## double perovskite NbLuBa2O6
r²SCAN with the gap of HSE06, with independent particles results
maximum principal long-wavelength index of refraction: 2.08
WDD single-effective-oscillator energy E_o: 8.8 eV